DFT results

According to r2SCAN, amorphous In<sub>0.44</sub>Zn<sub>0.39</sub>Sn<sub>0.17</sub>O<sub>x</sub> (remark: a learned potential made the glass) has a static dielectric constant of 14.269.
According to r2SCAN, amorphous Ti15Bi9Si5Te71 oxide (remark: a learned potential made the glass) has a static dielectric constant of 22.619.
According to r2SCAN, amorphous Ta<sub>0.77</sub>Y<sub>0.23</sub>O<sub>2.27</sub> (remark: a learned potential made the glass) has a static dielectric constant of 18.925.
According to r2SCAN, amorphous Si<sub>0.51</sub>B<sub>0.27</sub>Ge<sub>0.22</sub>O<sub>1.865</sub> (remark: a learned potential made the glass) has a static dielectric constant of 4.173.
At the r2SCAN level, amorphous Si91Zr9 oxynitride with 62% N (remark: a learned potential made the glass) shows a static dielectric constant of 7.980.
According to r2SCAN, amorphous La<sub>0.56</sub>Hf<sub>0.38</sub>Ti<sub>0.06</sub>O<sub>1.72</sub> (remark: a learned potential made the glass) has a static dielectric constant of 22.110.
At the r2SCAN level, amorphous Si62Ca26B12 oxynitride with 58% N (remark: a learned potential made the glass) shows a static dielectric constant of 9.354.
At the r2SCAN+rVV10 level, amorphous Ge20Sb5S48Te27 (remark: a learned potential made the glass) shows a static dielectric constant of 12.6.
According to r2SCAN, amorphous silicon zirconium aluminum oxynitride (Zr/(Si+Zr+Al) = 0.18, Al/(Si+Zr+Al) = 0.07, N/(N+O) = 0.5) (remark: a learned potential made the glass) has a static dielectric constant of 9.821.
At the r2SCAN level, amorphous Si–N (63 at.% Si and 37 at.% N, mass density 2.671 g cm⁻³) (remark: a learned potential made the glass) shows a static dielectric constant of 12.105.
According to r2SCAN, amorphous Zn<sub>0.56</sub>Ge<sub>0.22</sub>Ga<sub>0.14</sub>Zr<sub>0.08</sub>O<sub>1.37</sub> (remark: a learned potential made the glass) has a static dielectric constant of 11.888.
According to r2SCAN, amorphous In55Sn28Ga17 oxide (remark: a learned potential made the glass) has a static dielectric constant of 16.233.
At the r2SCAN level, amorphous In<sub>0.65</sub>Ga<sub>0.23</sub>Ge<sub>0.12</sub>O<sub>1.56</sub> (remark: a learned potential made the glass) shows a static dielectric constant of 14.315.
According to r2SCAN, amorphous Al<sub>0.48</sub>Si<sub>0.38</sub>Hf<sub>0.14</sub>O<sub>1.76</sub> (remark: a learned potential made the glass) has a static dielectric constant of 7.498.
According to r2SCAN, amorphous Ga<sub>0.39</sub>Zn<sub>0.33</sub>In<sub>0.28</sub>O<sub>x</sub> (remark: a learned potential made the glass) has a static dielectric constant of 13.749.
At the r2SCAN level, amorphous Ge<sub>0.16</sub>As<sub>0.11</sub>Se<sub>0.73</sub> (remark: a learned potential made the glass) shows a static dielectric constant of 8.876.
At the r2SCAN level, amorphous Si<sub>0.49</sub>Al<sub>0.22</sub>B<sub>0.21</sub>Zn<sub>0.08</sub>O<sub>1.705</sub> (remark: a learned potential made the glass) shows a static dielectric constant of 5.321.
According to r2SCAN, amorphous In<sub>0.44</sub>Zn<sub>0.29</sub>Ga<sub>0.27</sub>O<sub>x</sub> (remark: a learned potential made the glass) has a static dielectric constant of 13.795.
At the r2SCAN level, amorphous aluminum hafnium oxynitride (Hf/(Al+Hf) = 0.45, N/(N+O) = 0.2) (remark: a learned potential made the glass) shows a static dielectric constant of 14.366.
At the r2SCAN level, amorphous Ge28Te47S25 (remark: a learned potential made the glass) shows a static dielectric constant of 15.122.
At the r2SCAN level, amorphous Hf<sub>0.48</sub>Si<sub>0.22</sub>Al<sub>0.21</sub>La<sub>0.09</sub>O<sub>1.85</sub> (remark: a learned potential made the glass) shows a static dielectric constant of 13.153.
According to r2SCAN, amorphous Si48C38H14 at 2.254 g/cm³ (remark: a learned potential made the glass) has a static dielectric constant of 10.607.
According to r2SCAN, amorphous Ge<sub>0.13</sub>Te<sub>0.36</sub>Se<sub>0.51</sub> (remark: a learned potential made the glass) has a static dielectric constant of 14.631.
At the r2SCAN level, amorphous Ge<sub>0.21</sub>As<sub>0.22</sub>Se<sub>0.51</sub>S<sub>0.06</sub> (remark: a learned potential made the glass) shows a static dielectric constant of 11.813.